Calculated properties

Calculations on a 3-layer stack of H-MoTe2 in AbA BcB AbA stacking (sites lettered from the bottom, anions in capitals, doped by two symmetric gates, carriers at 300 K, atoms held fixed, steps are vacuum above minus below, each extrapolated to the plane midway between the outermost atoms) with DFT (LDA) (remark: the same calculation in r2SCAN+rVV10 missed its lab check) yield a step in electrostatic potential with 3×10¹³ free holes per cm² of 0.0 mV, a step in electrostatic potential with 1×10¹³ free holes per cm² of 0.0 mV, a step in electrostatic potential with 0.3×10¹³ free holes per cm² of 0.0 mV, a potential step ΔV at zero doping of 0.0 mV, an electrostatic potential step at n<sub>e</sub> = 0.3×10¹³ cm⁻² of 0.0 mV and an electrostatic potential step at n<sub>e</sub> = 1×10¹³ cm⁻² of 0.0 mV.